DFT results

Q: What does RPBE//rev-vdW-DF2 give for the BHN(CH3)2/W(110) adsorption system (remark: the same calculation in rev-vdW-DF2 missed its lab check)?
A: The E_form using BH3, NH3, CH4 and H2 gases as references is -0.36 eV.

Task: estimate the DFT (LDA) result for O4Sr2Zr (P4_2/ncm).
Answer: static εr (at 0 K) 21.7

Task: estimate the r²SCAN-D4//ωB97X-D3(BJ) result for the gas-phase dissociation BEtCl → BEt + Cl (remark: not checked against measurements).
Answer: bond strength (BDE, 0 K) 4.58 eV

Q: What does DFT-HSE06 give for B at the Ga position (B_Ga) in gallium phosphide (GaP)?
A: The sole stable charge state is 0.00 e.